Computed values

We ran RPBE on atomic sulfur on the bare NiAl(110) surface (1.08 adsorbates per nm²) and found that its shortest bond from adsorbate S to surface Ni is 2.29 Å.
When H2S adsorbed on bare Ni(100) (coverage 1.04 per nm², intact) is calculated with r²SCAN+rVV10 (remark: at best metastable, as a reacted form is lower in r2SCAN+rVV10), the shortest bond from adsorbate S to surface Ni is 2.14 Å and the largest change in S-H bond length on adsorption is 0.018 Å.
We ran RPBE on H2S on clean NiSi(010) (Pnma setting, b the shortest axis) (coverage 0.89 × 10¹⁴ cm⁻², molecular state) (remark: the thin slab distorts; the surface is metastable, as it has a lower form; at best metastable, as a reacted form is lower in r2SCAN+rVV10; a bond of the surface opens) and found that its shortest bond from adsorbate S to surface Ni is 2.22 Å.